Computed values

We ran rev-vdW-DF2 on the band of the torsion of OH bonded to Si (one mode per cell) at the reacting site before the step O-HfI3* + NH3 → O-HfI2(NH2)* + HI (earlier: HfI4 binds at O-H and loses I as HI) on α-cristobalite SiO2(101) with 4.9 single silanols per nm² (1.6 nm² cell) (remark: such values missed their lab check in r2SCAN+rVV10) and found that its harmonic wavenumber is 449 cm-1.